First-principles data

Q: What does WC give for Ta₂Ti₂Mo₅ (#42) (remark: doubtful: it includes the strain energy of another functional's geometry)?
A: The energy of mixing from Ti4Mo5 and Ta4Mo5 in the Fmmm structure is 2.910 meV/atom.